Relaxed structures from a DFT study of interstitial W in HfZrO4 (P-1)

They can include metastable forms and reference structures, such as a clean host or a free molecule. Learned potentials proposed many of the starting structures, and made any amorphous part.

A periodic cell (Hf24O96WZr24, charge -1, atomic moments summing to 0.9 μB), relaxed in r2SCAN:
145
Lattice="4.2063 -10.4216 -5.2528 -4.2767 -10.3946 5.2606 -6.9153 -0.0147 -10.4522" pbc="T T T"
Zr -3.619 -10.701 -14.181
O -2.536 -9.193 -12.952
O -4.384 -11.383 -12.316
O -4.302 -6.098 -12.262
Zr -0.915 -10.246 -11.986
Hf -3.142 -12.81 -11.545
Hf -3.161 -7.644 -11.528
O -4.892 -8.711 -11.253
O -4.892 -13.938 -11.223
O -6.631 -16.949 -10.553
O -6.76 -11.676 -10.58
O -1.587 -11.711 -10.589
O -6.712 -6.496 -10.554
O -6.689 -1.317 -10.568
O -2.057 -9.163 -10.355
W -4.763 -15.724 -10.103
O -3.984 -12.049 -9.754
O -3.92 -6.956 -9.648
Hf -5.724 -13.194 -9.408
Hf -5.639 -8.024 -9.351
Hf -0.506 -8.032 -9.409
Hf -5.597 -2.855 -9.372
Hf -5.686 -18.56 -9.308
Zr -2.741 -10.653 -8.959
Zr -2.681 -5.442 -8.984
Zr -7.725 -15.818 -8.943
Zr -2.541 -15.813 -8.874
Zr -7.875 -10.629 -8.922
Zr -7.837 -5.416 -8.915
O 0.681 -9.562 -8.706
O -4.448 -4.365 -8.666
O -4.177 -14.382 -8.601
O -4.456 -9.518 -8.644
O -1.145 -11.771 -7.997
O -1.107 -6.581 -7.975
O -6.297 -11.743 -7.946
O -6.303 -6.562 -7.919
O -6.24 -1.424 -7.939
O -6.363 -17.18 -7.845
O -6.803 -14.22 -7.753
O -1.528 -14.259 -7.724
O -1.618 -9.062 -7.742
O -6.768 -9.046 -7.702
O -6.765 -3.891 -7.698
O -3.461 -11.312 -7.053
O 1.69 -11.308 -7.065
O -3.381 -16.49 -7.026
Zr -5.156 -15.47 -6.981
O -8.595 -11.301 -7.008
O -3.411 -6.102 -7.034
O -8.653 -6.095 -6.894
Zr -0.042 -10.203 -6.79
Zr -5.178 -10.195 -6.75
Zr -5.127 -4.994 -6.732
Hf -2.272 -18.043 -6.333
Hf -7.399 -12.815 -6.299
Hf -2.312 -12.838 -6.342
Hf -7.384 -7.625 -6.256
Hf -2.245 -7.605 -6.33
O -4.017 -19.092 -6.059
O 1.167 -8.676 -6.082
O -3.898 -3.484 -6.051
O -9.139 -13.872 -6.015
O -3.987 -13.911 -6.025
O -9.108 -8.704 -5.991
O -3.951 -8.699 -6.036
O -0.718 -11.703 -5.387
O -0.66 -6.499 -5.362
O -5.854 -16.914 -5.315
O -0.718 -16.909 -5.346
O -5.835 -11.701 -5.338
O -5.753 -6.52 -5.319
O -1.18 -14.362 -5.166
O -6.356 -14.336 -5.13
O -6.286 -9.158 -5.109
O -1.136 -9.143 -5.131
O -6.163 -3.873 -5.113
O -1.139 -3.947 -5.127
O 2.085 -12.154 -4.484
O -3.043 -17.396 -4.434
O -8.153 -12.18 -4.393
O -3.022 -12.165 -4.435
O -2.971 -6.974 -4.421
O -2.952 -1.746 -4.436
O -8.082 -7.152 -4.264
Hf -4.755 -13.268 -4.187
Hf 0.349 -13.195 -4.212
Hf 0.447 -8.02 -4.163
Hf -4.709 -8.037 -4.142
Hf -4.65 -2.811 -4.136
Zr -1.904 -15.845 -3.776
Zr -6.948 -10.669 -3.693
Zr -1.834 -10.629 -3.736
Zr -1.783 -5.447 -3.721
O -3.609 -14.778 -3.452
O 1.53 -14.712 -3.471
O 1.588 -9.54 -3.45
O -8.723 -9.65 -3.409
O -3.559 -9.546 -3.44
O -3.511 -4.365 -3.447
O -0.311 -16.975 -2.764
O -0.247 -11.745 -2.765
O -5.36 -11.786 -2.729
O -5.231 -6.642 -2.667
O -0.193 -6.578 -2.745
O -0.874 -14.176 -2.625
O -0.766 -19.464 -2.502
O -5.883 -14.272 -2.504
O -5.88 -9.087 -2.495
O -0.724 -9.049 -2.501
O -0.699 -3.86 -2.513
O -2.546 -16.462 -1.794
O -7.658 -11.303 -1.764
O -2.558 -11.236 -1.815
O -2.476 -6.075 -1.779
Zr 0.616 -15.366 -1.697
Zr 0.913 -5 -1.559
Zr -4.297 -15.392 -1.512
Zr -4.284 -10.188 -1.516
Zr 0.845 -10.193 -1.537
Zr -4.212 -5.004 -1.493
Hf -1.408 -18.01 -1.073
Hf -6.474 -12.808 -1.081
Hf -1.424 -12.77 -1.122
Hf -1.344 -7.601 -1.076
Hf -1.33 -2.398 -1.105
O -3.163 -13.817 -0.846
O -3.082 -8.658 -0.793
O -3.053 -3.46 -0.822
O -4.932 -11.67 -0.102
O -0.48 -14.271 -0.019
O -0.329 -19.579 0.115
O -5.401 -9.124 0.127
O -0.291 -9.117 0.129
O -0.266 -3.941 0.124
O -2.1 -17.356 0.791
O -2.162 -12.103 0.794
O -2.123 -6.923 0.847
Hf -3.831 -13.236 1.103
Hf -3.838 -8.016 1.095
Zr -6.058 -10.622 1.54
O -2.651 -14.719 1.793
O -2.675 -9.513 1.821
O -4.483 -11.762 2.519
Zr -3.393 -10.185 3.734

A periodic cell (Hf12O48WZr12, charge -2), relaxed in r2SCAN with forces of up to 0.19 eV/Å left:
73
Lattice="-6.0065 5.1987 -5.2178 -6.0416 -5.2094 -5.2139 -3.3502 0.0228 10.493" pbc="T T T"
O -8.579 -0.941 -7.065
Zr -10.23 0.315 -6.873
Hf -7.4 -2.399 -6.359
Hf -7.084 2.84 -6.051
O -8.856 1.702 -5.925
O -10.931 -1.28 -5.261
O -6.396 -3.963 -5.175
O -11.359 1.323 -5.138
O -6.139 1.289 -4.997
O -8.134 -1.749 -4.418
O -8.059 3.487 -4.329
Hf -4.913 -2.768 -4.177
Hf -9.856 -2.807 -4.121
Hf -9.826 2.411 -4.122
Zr -12.036 -0.217 -3.689
Zr -6.984 -0.198 -3.696
O -8.655 0.931 -3.371
O -10.44 -1.347 -2.693
O -5.495 -1.267 -2.748
O -5.331 3.82 -2.646
O -6.04 -3.831 -2.539
O -10.98 1.395 -2.512
O -5.786 1.363 -2.429
O -2.451 -0.982 -1.756
O -7.672 -0.858 -1.75
O -12.678 -0.796 -1.7
O -7.635 4.345 -1.726
Zr -9.378 0.239 -1.48
Zr -4.238 0.183 -1.52
Zr -14.467 0.26 -1.447
Hf -6.464 -2.379 -1.082
Hf -6.452 2.837 -1.016
O -8.19 -3.439 -0.788
O -3.073 1.715 -0.816
O -8.167 1.754 -0.75
O -9.997 -1.277 -0.079
O -4.867 -1.275 -0.101
O -10.479 1.257 0.033
O -5.377 1.269 0.151
O -7.199 -1.733 0.837
O -12.248 -1.844 0.898
O -7.229 3.481 0.878
Hf -8.95 -2.806 1.115
Hf -9.014 2.421 1.157
Zr -6.049 -0.195 1.54
O -13.076 0.68 1.532
Zr -11.161 -0.169 1.559
Zr -0.86 -0.186 1.582
O -7.757 -4.309 1.812
O -7.802 0.865 1.831
O -2.67 0.866 1.808
O -9.535 -1.367 2.546
O -4.449 -1.339 2.514
W -12.076 2.295 2.517
O -10.08 -3.843 2.738
O -9.314 3.889 2.681
O -4.958 1.384 2.751
O -10.083 1.338 2.878
O -6.714 -0.818 3.479
Zr -3.351 0.247 3.728
Zr -8.448 0.234 3.759
Hf -5.599 -2.384 4.159
Hf -5.545 2.834 4.189
O -7.365 -3.334 4.391
O -7.275 1.78 4.474
O -4.016 -1.287 5.137
O -9.241 -1.226 5.118
O -4.436 1.257 5.349
O -8.948 4.016 5.305
O -6.497 -1.674 6.041
Hf -7.917 2.388 6.467
Zr -5.021 -0.307 6.841
O -6.816 0.808 7.099

A periodic cell (Hf12O48WZr12, charge -2), relaxed in r2SCAN with forces of up to 0.29 eV/Å left:
73
Lattice="-6.0065 5.1987 -5.2178 -6.0416 -5.2094 -5.2139 -3.3502 0.0228 10.493" pbc="T T T"
O -8.52 -0.882 -6.989
Zr -10.272 0.161 -6.714
Hf -7.408 2.812 -6.366
Hf -7.392 -2.418 -6.28
O -9.192 1.802 -6.094
O -10.926 -1.288 -5.297
O -6.55 1.369 -5.221
O -6.326 -4.013 -5.093
O -11.419 1.261 -5.063
O -8.107 -1.755 -4.382
O -8.169 3.476 -4.404
Hf -9.813 -2.824 -4.113
Hf -9.864 2.403 -4.116
Zr -12.063 -0.22 -3.662
Zr -6.856 -0.17 -3.722
O -8.68 0.902 -3.425
O -5.227 -1.405 -2.764
O -10.459 -1.36 -2.697
O -5.367 3.813 -2.702
O -10.967 1.383 -2.46
O -5.886 1.384 -2.457
O -5.872 -3.875 -2.442
O -7.587 -0.872 -1.761
O -2.43 -0.76 -1.739
O -12.691 -0.75 -1.714
O -7.657 4.314 -1.744
Zr -4.224 0.234 -1.626
Zr -9.351 0.22 -1.522
Zr -14.512 0.182 -1.447
Hf -6.451 2.809 -1.055
Hf -6.461 -2.386 -1.034
O -8.165 -3.446 -0.763
O -8.176 1.739 -0.78
O -3.067 1.767 -0.754
O -9.994 -1.282 -0.089
O -4.92 -1.26 -0.073
O -10.476 1.222 0.095
O -5.397 1.288 0.156
O -12.351 -1.768 0.818
O -7.185 -1.758 0.922
O -7.193 3.441 0.876
Hf -8.933 -2.796 1.135
Hf -8.942 2.374 1.116
Zr -11.171 -0.262 1.529
Zr -0.925 -0.287 1.534
Zr -6.013 -0.157 1.545
O -7.803 -4.363 1.809
O -12.971 0.671 1.827
O -7.777 0.834 1.801
O -2.642 0.871 1.846
O -9.598 -1.342 2.519
O -4.52 -1.33 2.556
O -9.436 3.808 2.59
O -10.173 1.395 2.67
O -10.007 -3.806 2.809
O -4.956 1.361 2.759
Zr -8.593 0.301 3.736
O -6.752 -0.755 3.835
Zr -3.355 0.24 3.753
Hf -5.578 -2.411 4.25
O -7.409 2 4.242
Hf -5.585 2.841 4.163
O -7.324 -3.455 4.463
O -9.16 -1.38 5.12
O -3.953 -1.281 5.142
O -9.176 3.93 5.175
O -4.427 1.316 5.345
W -7.499 -0.448 6.046
Hf -8.107 2.304 6.219
O -6.083 -2.093 6.3
Hf -8.074 -2.997 6.393
Zr -5.001 -0.179 6.828
O -6.624 1.135 7.164

A periodic cell (Hf12O48WZr12, charge -1, atomic moments summing to 0.9 μB), relaxed in r2SCAN with forces of up to 0.20 eV/Å left:
73
Lattice="-6.0065 5.1987 -5.2178 -6.0416 -5.2094 -5.2139 -3.3502 0.0228 10.493" pbc="T T T"
O -8.557 -0.892 -6.967
Zr -10.276 0.213 -6.719
Hf -7.371 -2.395 -6.258
Hf -7.358 2.811 -6.32
O -9.068 1.73 -6.019
O -10.948 -1.318 -5.288
O -6.299 -3.95 -5.085
O -11.359 1.233 -5.1
O -6.225 1.305 -5.144
O -8.126 -1.749 -4.355
O -8.084 3.451 -4.404
Hf -9.886 -2.801 -4.075
Hf -9.821 2.365 -4.12
Zr -6.908 -0.229 -3.692
Zr -11.964 -0.298 -3.601
O -8.63 0.878 -3.409
O -5.325 -1.367 -2.712
O -5.329 3.838 -2.719
O -10.25 -1.331 -2.569
O -5.872 -3.85 -2.478
O -10.961 1.339 -2.493
O -5.856 1.376 -2.5
O -2.574 -0.873 -1.766
O -7.606 4.354 -1.764
O -12.731 -0.974 -1.712
O -7.561 -0.82 -1.709
Zr -14.528 0.183 -1.479
Zr -9.34 0.24 -1.457
Zr -4.264 0.23 -1.481
Hf -6.484 2.806 -1.076
Hf -6.468 -2.404 -1.048
O -8.201 -3.448 -0.76
Hf -11.354 -2.369 -0.812
O -3.058 1.739 -0.764
O -8.241 1.831 -0.813
O -4.883 -1.287 -0.094
O -9.871 -1.215 0.07
O -10.629 1.245 0.092
O -5.392 1.267 0.104
O -7.378 3.53 0.801
O -7.124 -1.875 0.892
O -12.326 -1.728 0.916
Hf -9.143 2.442 1.09
Hf -8.855 -2.84 1.228
Zr -6.012 -0.254 1.541
Zr -0.92 -0.214 1.521
Zr -11.144 -0.192 1.617
O -7.915 0.664 1.584
O -2.666 0.851 1.812
O -7.746 -4.407 1.872
O -12.943 0.862 1.851
O -4.418 -1.392 2.528
W -6.965 2.334 2.485
O -9.752 3.936 2.511
O -9.588 -1.374 2.616
O -10.251 1.354 2.736
O -10.072 -3.837 2.822
O -4.941 1.338 2.817
O -6.782 -0.88 3.433
Zr -3.329 0.212 3.744
Zr -8.496 0.286 3.655
Hf -5.632 -2.398 4.127
O -7.354 -3.474 4.437
O -7.081 1.685 4.512
O -4.117 -1.25 5.102
O -9.159 -1.252 5.195
O -9.103 3.929 5.154
O -4.378 1.287 5.464
O -6.366 -1.748 6.06
Hf -8.081 -2.806 6.359
Hf -8.047 2.426 6.356
Zr -5.226 -0.191 6.777
O -6.904 0.93 7.103

A periodic cell (Hf12O48WZr12, charge -1, net moment 1 μB), relaxed in HSE06:
73
Lattice="-6.0065 5.1987 -5.2178 -6.0416 -5.2094 -5.2139 -3.3502 0.0228 10.493" pbc="T T T"
O -8.536 -0.88 -7.031
Zr -10.266 0.194 -6.712
Hf -7.417 -2.428 -6.284
Hf -7.382 2.812 -6.336
O -9.154 1.789 -6.072
O -10.914 -1.271 -5.309
O -6.455 1.31 -5.239
O -6.291 -3.967 -5.079
O -11.392 1.259 -5.065
O -8.066 -1.741 -4.426
O -8.121 3.486 -4.421
Hf -4.747 -2.914 -4.073
Hf -9.809 -2.832 -4.147
Hf -9.826 2.401 -4.12
Zr -12.039 -0.234 -3.673
Zr -6.792 -0.195 -3.713
O -8.627 0.884 -3.433
O -10.462 -1.367 -2.71
O -5.366 3.846 -2.687
O -5.418 -1.523 -2.613
O -10.947 1.36 -2.475
O -5.867 1.379 -2.508
O -5.864 -3.934 -2.448
O -12.764 -0.905 -1.793
O -7.637 -0.867 -1.781
O -2.466 -0.817 -1.821
Zr -4.219 0.156 -1.785
O -7.676 4.303 -1.785
Zr -9.326 0.219 -1.546
Zr -14.46 0.205 -1.438
Hf -6.448 2.81 -1.056
Hf -6.463 -2.391 -1.022
O -8.162 -3.484 -0.756
O -8.178 1.736 -0.792
O -3.053 1.724 -0.793
O -10.033 -1.265 -0.105
O -4.903 -1.239 -0.071
O -10.498 1.253 0.094
O -5.4 1.307 0.151
O -12.429 -1.647 0.744
O -7.204 3.493 0.817
O -7.208 -1.691 0.876
Hf -8.895 -2.803 1.135
Hf -8.943 2.406 1.078
Zr -11.224 -0.226 1.493
Zr -5.991 -0.169 1.522
Zr -0.925 -0.231 1.549
O -7.762 0.895 1.818
O -7.734 -4.325 1.852
O -12.954 0.785 1.851
O -2.628 0.887 1.853
O -9.652 -1.337 2.493
O -4.503 -1.324 2.551
O -10.189 1.409 2.645
O -9.448 3.815 2.586
O -9.965 -3.835 2.823
O -4.947 1.335 2.772
O -6.86 -0.876 3.587
Zr -8.688 0.242 3.563
Zr -3.345 0.234 3.747
Hf -5.572 -2.404 4.198
Hf -5.532 2.836 4.169
O -7.287 -3.499 4.494
O -7.311 1.693 4.492
O -3.965 -1.278 5.15
O -9.03 -1.292 5.174
O -9.155 3.959 5.176
O -4.366 1.344 5.373
W -7.173 -0.08 5.618
O -6.269 -1.916 6.205
Hf -8.14 2.429 6.32
Zr -4.961 -0.157 6.853
O -6.577 1.258 7.115

A periodic cell (Hf12O48WZr12, charge -2), relaxed in HSE06 with forces of up to 0.19 eV/Å left:
73
Lattice="-6.0065 5.1987 -5.2178 -6.0416 -5.2094 -5.2139 -3.3502 0.0228 10.493" pbc="T T T"
O -8.545 -0.878 -7.034
Zr -10.269 0.197 -6.719
Hf -7.373 2.822 -6.351
Hf -7.418 -2.424 -6.291
O -9.166 1.802 -6.082
O -10.91 -1.267 -5.309
O -6.513 1.317 -5.235
O -6.292 -3.964 -5.074
O -11.392 1.258 -5.06
O -8.071 -1.739 -4.429
O -8.129 3.503 -4.428
Hf -9.804 -2.835 -4.151
Hf -4.74 -2.89 -4.075
Hf -9.826 2.408 -4.124
Zr -12.033 -0.238 -3.665
Zr -6.79 -0.188 -3.715
O -8.632 0.893 -3.431
O -10.462 -1.372 -2.711
O -5.368 3.835 -2.685
O -5.447 -1.534 -2.593
O -10.948 1.37 -2.475
O -5.878 1.371 -2.494
O -5.863 -3.936 -2.446
O -12.751 -0.897 -1.778
O -7.653 -0.87 -1.776
O -2.454 -0.817 -1.842
Zr -4.213 0.13 -1.818
O -7.674 4.3 -1.786
Zr -9.333 0.223 -1.542
Zr -14.459 0.205 -1.43
Hf -6.443 2.809 -1.054
Hf -6.467 -2.392 -1.013
O -8.144 -3.491 -0.752
O -8.174 1.733 -0.788
O -3.06 1.725 -0.8
O -10.034 -1.257 -0.107
O -4.905 -1.237 -0.063
O -10.496 1.258 0.092
O -5.407 1.317 0.17
O -12.421 -1.669 0.754
O -7.196 3.493 0.824
O -7.205 -1.681 0.875
Hf -8.945 2.406 1.089
Hf -8.882 -2.792 1.152
Zr -11.226 -0.227 1.486
Zr -5.996 -0.159 1.531
Zr -0.911 -0.236 1.55
O -12.961 0.784 1.844
O -7.763 0.896 1.817
O -7.725 -4.324 1.857
O -2.621 0.892 1.857
O -9.672 -1.338 2.482
O -4.499 -1.315 2.555
O -10.21 1.413 2.639
O -9.418 3.81 2.594
O -9.946 -3.821 2.834
O -4.945 1.33 2.778
O -6.883 -0.895 3.57
Zr -8.697 0.245 3.585
Zr -3.344 0.236 3.751
Hf -5.572 -2.377 4.203
Hf -5.543 2.808 4.185
O -7.285 -3.494 4.494
O -7.321 1.695 4.468
O -3.92 -1.28 5.144
O -9.051 -1.299 5.153
O -9.156 3.963 5.179
O -4.314 1.371 5.379
W -7.21 -0.124 5.641
O -6.241 -1.923 6.199
Hf -8.145 2.38 6.296
Zr -4.939 -0.134 6.817
O -6.566 1.225 7.098

A periodic cell (Hf12O48WZr12, charge -1, net moment 3 μB), relaxed in HSE06 with forces of up to 0.20 eV/Å left:
73
Lattice="-6.0065 5.1987 -5.2178 -6.0416 -5.2094 -5.2139 -3.3502 0.0228 10.493" pbc="T T T"
O -8.561 -0.845 -7.058
Zr -10.302 0.267 -6.816
Hf -7.422 -2.388 -6.38
Hf -7.081 2.789 -6.133
O -8.866 1.66 -5.945
O -10.946 -1.25 -5.271
O -6.413 -3.985 -5.2
O -11.355 1.306 -5.119
O -6.141 1.26 -5.011
O -8.116 -1.745 -4.418
O -8.035 3.443 -4.36
Hf -4.944 -2.796 -4.261
Hf -9.841 -2.807 -4.108
Hf -9.799 2.402 -4.117
Zr -12.033 -0.215 -3.665
Zr -6.975 -0.2 -3.686
O -8.649 0.903 -3.36
O -5.457 -1.278 -2.757
O -10.448 -1.344 -2.689
O -5.332 3.836 -2.65
O -6.038 -3.871 -2.565
O -10.949 1.363 -2.473
O -5.81 1.361 -2.438
O -7.676 -0.862 -1.769
O -7.65 4.329 -1.753
O -2.463 -0.881 -1.696
O -12.705 -0.817 -1.716
Zr -14.483 0.235 -1.473
Zr -9.367 0.235 -1.464
Zr -4.263 0.231 -1.501
Hf -6.448 -2.392 -1.097
Hf -6.464 2.834 -1.024
O -8.189 -3.459 -0.799
O -3.106 1.772 -0.833
O -8.195 1.742 -0.737
O -10.01 -1.252 -0.074
O -4.862 -1.264 -0.107
O -5.368 1.27 0.144
O -10.525 1.278 0.151
O -7.188 -1.73 0.814
O -12.252 -1.801 0.905
O -7.203 3.48 0.874
Hf -8.928 -2.818 1.104
Hf -8.956 2.41 1.174
Zr -6.022 -0.214 1.532
Zr -11.137 -0.205 1.572
Zr -0.887 -0.214 1.556
O -13.015 0.759 1.659
O -7.736 -4.314 1.822
O -2.666 0.845 1.795
O -7.714 0.874 1.835
O -9.567 -1.36 2.524
O -4.435 -1.35 2.522
W -12.318 2.527 2.616
O -9.346 3.898 2.649
O -10.063 -3.84 2.729
O -9.915 1.293 2.844
O -4.932 1.362 2.755
O -6.717 -0.864 3.433
Zr -3.35 0.232 3.728
Zr -8.405 0.213 3.762
Hf -5.585 -2.388 4.167
Hf -5.54 2.825 4.18
O -7.363 -3.389 4.406
O -7.271 1.767 4.483
O -9.239 -1.238 5.099
O -4.022 -1.286 5.169
O -4.436 1.257 5.346
O -8.966 4.005 5.278
O -6.497 -1.653 6.003
Hf -7.942 2.398 6.453
Zr -5.062 -0.262 6.857
O -6.828 0.839 7.122

A periodic cell (Hf12O48WZr12, charge -1, net moment 1 μB), relaxed in DD-RSH-CAM with forces of up to 0.13 eV/Å left:
73
Lattice="-6.0065 5.1987 -5.2178 -6.0416 -5.2094 -5.2139 -3.3502 0.0228 10.493" pbc="T T T"
O -8.554 -0.907 -7.056
Zr -10.261 0.195 -6.712
Hf -7.421 -2.428 -6.285
Hf -7.381 2.81 -6.335
O -9.138 1.765 -6.049
O -10.927 -1.273 -5.32
O -6.442 1.319 -5.229
O -6.283 -3.969 -5.073
O -11.38 1.262 -5.057
O -8.08 -1.721 -4.449
O -8.132 3.506 -4.441
Hf -4.747 -2.922 -4.075
Hf -9.808 -2.83 -4.148
Hf -9.821 2.401 -4.12
Zr -12.044 -0.234 -3.675
Zr -6.798 -0.194 -3.713
O -8.612 0.904 -3.41
O -10.476 -1.362 -2.717
O -5.383 3.849 -2.696
O -5.43 -1.522 -2.625
O -10.93 1.358 -2.466
O -5.854 1.376 -2.503
O -5.85 -3.938 -2.443
O -12.777 -0.922 -1.814
O -7.652 -0.887 -1.803
O -2.478 -0.837 -1.842
Zr -4.213 0.152 -1.789
O -7.693 4.282 -1.809
Zr -9.321 0.219 -1.543
Zr -14.457 0.2 -1.442
Hf -6.456 2.809 -1.057
Hf -6.464 -2.389 -1.026
O -8.166 1.713 -0.768
O -3.045 1.707 -0.781
O -8.142 -3.506 -0.733
O -10.047 -1.265 -0.111
O -4.916 -1.243 -0.076
O -10.487 1.257 0.103
O -5.394 1.316 0.167
O -12.434 -1.631 0.732
O -7.217 3.516 0.794
O -7.219 -1.668 0.857
Hf -8.887 -2.802 1.134
Hf -8.94 2.407 1.082
Zr -11.227 -0.222 1.495
Zr -5.994 -0.166 1.522
Zr -0.936 -0.231 1.547
O -7.747 0.913 1.841
O -7.715 -4.301 1.876
O -12.939 0.803 1.874
O -2.614 0.91 1.873
O -9.657 -1.33 2.489
O -4.519 -1.322 2.544
O -9.459 3.819 2.579
O -10.173 1.402 2.655
O -9.956 -3.837 2.826
O -4.931 1.332 2.782
O -6.862 -0.883 3.589
Zr -8.677 0.243 3.564
Zr -3.339 0.236 3.751
Hf -5.574 -2.409 4.201
Hf -5.537 2.837 4.168
O -7.28 -3.523 4.51
O -7.31 1.695 4.505
O -3.972 -1.284 5.142
O -9.045 -1.294 5.168
O -9.164 3.958 5.171
O -4.348 1.349 5.379
W -7.176 -0.081 5.623
O -6.279 -1.916 6.19
Hf -8.135 2.438 6.321
Zr -4.968 -0.155 6.847
O -6.58 1.257 7.113

A periodic cell (Hf12O48WZr12, charge -2), relaxed in DD-RSH-CAM with forces of up to 0.28 eV/Å left:
73
Lattice="-6.0065 5.1987 -5.2178 -6.0416 -5.2094 -5.2139 -3.3502 0.0228 10.493" pbc="T T T"
O -8.558 -0.899 -7.055
Zr -10.265 0.194 -6.718
Hf -7.421 -2.421 -6.289
Hf -7.375 2.82 -6.349
O -9.156 1.782 -6.063
O -10.922 -1.266 -5.317
O -6.504 1.329 -5.228
O -6.283 -3.965 -5.068
O -11.381 1.26 -5.053
O -8.081 -1.722 -4.448
O -8.139 3.52 -4.446
Hf -9.802 -2.834 -4.152
Hf -4.736 -2.897 -4.075
Hf -9.822 2.409 -4.124
Zr -12.04 -0.236 -3.668
Zr -6.792 -0.183 -3.716
O -8.62 0.911 -3.411
O -10.479 -1.369 -2.72
O -5.385 3.838 -2.694
O -5.463 -1.536 -2.598
O -10.933 1.364 -2.467
O -5.863 1.366 -2.486
O -5.848 -3.942 -2.438
O -2.461 -0.832 -1.867
O -12.764 -0.912 -1.797
O -7.668 -0.889 -1.796
Zr -4.209 0.118 -1.832
O -7.69 4.282 -1.808
Zr -9.327 0.222 -1.543
Zr -14.455 0.202 -1.431
Hf -6.447 2.808 -1.056
Hf -6.469 -2.39 -1.013
O -8.163 1.713 -0.77
O -3.053 1.713 -0.79
O -8.129 -3.513 -0.728
O -10.049 -1.255 -0.115
O -4.92 -1.24 -0.068
O -10.486 1.26 0.098
O -5.406 1.331 0.195
O -12.424 -1.66 0.746
O -7.211 3.518 0.802
O -7.22 -1.659 0.86
Hf -8.941 2.405 1.088
Hf -8.878 -2.789 1.152
Zr -11.228 -0.226 1.487
Zr -6 -0.153 1.531
Zr -0.919 -0.236 1.549
O -7.75 0.913 1.837
O -7.712 -4.303 1.88
O -12.945 0.796 1.865
O -2.608 0.911 1.876
O -9.677 -1.332 2.479
O -4.517 -1.315 2.547
O -10.197 1.411 2.645
O -9.429 3.814 2.585
O -9.939 -3.823 2.837
O -4.93 1.327 2.79
O -6.884 -0.903 3.572
Zr -8.689 0.246 3.582
Zr -3.339 0.236 3.753
Hf -5.574 -2.387 4.202
Hf -5.55 2.809 4.186
O -7.28 -3.513 4.506
O -7.321 1.692 4.484
O -3.933 -1.286 5.135
O -9.055 -1.296 5.151
O -9.165 3.962 5.173
O -4.3 1.371 5.383
W -7.199 -0.128 5.647
O -6.248 -1.924 6.181
Hf -8.14 2.385 6.296
Zr -4.942 -0.129 6.81
O -6.559 1.232 7.105

A periodic cell (Hf12O48WZr12, charge -1, net moment 3 μB), relaxed in DD-RSH-CAM with forces of up to 0.11 eV/Å left:
73
Lattice="-6.0065 5.1987 -5.2178 -6.0416 -5.2094 -5.2139 -3.3502 0.0228 10.493" pbc="T T T"
O -8.566 -0.857 -7.075
Zr -10.3 0.264 -6.809
Hf -7.422 -2.387 -6.382
Hf -7.091 2.784 -6.136
O -8.862 1.648 -5.937
O -10.963 -1.253 -5.275
O -6.402 -3.984 -5.199
O -11.343 1.311 -5.109
O -6.14 1.262 -5.008
O -8.126 -1.727 -4.439
O -8.045 3.455 -4.377
Hf -9.836 -2.805 -4.105
Hf -9.792 2.403 -4.114
Zr -12.035 -0.217 -3.663
Zr -6.983 -0.204 -3.691
O -8.636 0.921 -3.341
O -5.477 -1.278 -2.767
O -10.463 -1.343 -2.696
O -5.34 3.843 -2.657
O -6.027 -3.882 -2.564
O -10.935 1.36 -2.457
O -5.796 1.363 -2.429
O -7.695 -0.884 -1.794
O -7.669 4.305 -1.779
O -2.456 -0.858 -1.696
O -12.72 -0.839 -1.738
Zr -14.484 0.228 -1.477
Zr -9.362 0.232 -1.465
Zr -4.257 0.237 -1.497
Hf -6.445 -2.395 -1.104
Hf -6.468 2.835 -1.026
O -8.17 -3.486 -0.78
O -3.099 1.767 -0.817
O -8.184 1.718 -0.715
O -10.024 -1.257 -0.085
O -4.873 -1.262 -0.113
O -10.513 1.275 0.164
O -5.355 1.272 0.154
O -7.199 -1.707 0.787
O -12.268 -1.782 0.887
O -7.218 3.503 0.851
Hf -8.92 -2.821 1.102
Hf -8.95 2.411 1.176
Zr -6.026 -0.214 1.532
Zr -11.136 -0.219 1.565
Zr -0.89 -0.212 1.554
O -12.988 0.782 1.695
O -7.717 -4.293 1.845
O -2.655 0.86 1.812
O -7.691 0.895 1.86
O -9.584 -1.36 2.508
O -4.449 -1.349 2.514
W -12.334 2.557 2.635
O -9.357 3.903 2.641
O -10.049 -3.844 2.732
O -9.897 1.29 2.845
O -4.918 1.357 2.765
O -6.737 -0.893 3.411
Zr -3.347 0.232 3.728
Zr -8.398 0.215 3.763
Hf -5.592 -2.39 4.172
Hf -5.545 2.82 4.175
O -7.349 -3.416 4.429
O -7.26 1.745 4.503
O -9.243 -1.243 5.089
O -4.035 -1.293 5.165
O -4.419 1.26 5.348
O -8.98 4 5.273
O -6.507 -1.639 5.997
Hf -8.289 -2.771 6.224
Hf -7.95 2.398 6.451
Zr -5.07 -0.257 6.858
O -6.82 0.859 7.139
